DFT results

## BiSbSTe2 [R3m], chlorine substituting for sulfur (Cl_S), substituted fraction x = 1/7
PBE+D3(BJ) results
substitutional energy: 0.05 eV

## LaLuN2 [P4/mmm]
PET-OMat-S+D3(BJ) (machine-learned potential) results
remark: doubtful: the cell and its end members may not have kept one structure
LuN–LaN mixing energy (Fm-3m endmembers as reference): 171.5 meV atom⁻¹

## Zr2IrAuSn2 [R3m], iron substituting for iridium (Fe_Ir), substituted fraction x = 1/4
PET-OMat-S (machine-learned potential) results
substitutional energy: 1.47 eV

## SnPtS3Se [Pm]
LDA results
calculated largest energy gap near the Fermi level: 0.389 eV
calculated occupied-unoccupied gap: 0.389 eV